Calculated properties

SnInPd4Sr2 (P-3m1) by r2SCAN → Sr 4d contribution to N(EF) in states per eV per Sr atom 0.34, Pd 4d contribution to N(EF) in states per eV per Pd atom 0.23, In 5s contribution to N(EF) in states per eV per In atom 0.061, In 5p contribution to N(EF) in states per eV per In atom 0.65, Sn 5s contribution to N(EF) in states per eV per Sn atom 0.032, Sn 5p contribution to N(EF) in states per eV per Sn atom 0.76
Fe3TeO8 (P2) by r²SCAN+U → effective electron mass at 16° to the c direction 0.60 m₀, b-axis electron effective mass 1.4 m₀, me* at 16° from the (100) plane normal 1.7 m₀
AlY9Si3S21 (R3) by r2SCAN → hole eff. mass (ab plane) 5.6 m₀, hole effective mass along the c axis 8.3 m₀
FeMnMg30O32 (P4/mmm) by r²SCAN+U shifted to the HSE06 gap → refractive index perpendicular to the c axis at 589 nm 1.75, refractive index at 589 nm for light polarized along c 1.77
AgTeCl6 (C2/m) by r²SCAN+rVV10 → density of states at the Fermi level with spin-orbit coupling 0.36 per eV per atom
In3AuAg3O8 (P-1) by r2SCAN → elastic constant C44 5.7 GPa, elastic constant C55 7.1 GPa, elastic constant C66 50.1 GPa, elastic constant C14 1.6 GPa, elastic constant C15 -6.5 GPa, elastic constant C16 -0.3 GPa
SnPdSe2 (Pmn21) by r2SCAN → Pd 4d PDOS per atom integrated over occupied states 9.0, DOS-weighted average of E − EF over occupied Pd 4d states -3.53 eV, Sn 5s PDOS per atom integrated over occupied states 1.6, DOS-weighted average of E − EF over occupied Sn 5s states -7.06 eV, Sn 5p PDOS per atom integrated over occupied states 2.1, Se 4p PDOS per atom integrated over occupied states 4.4
FeScO2Br2 (Pmm2) by HSE06 → computed energy band gap 2.8 eV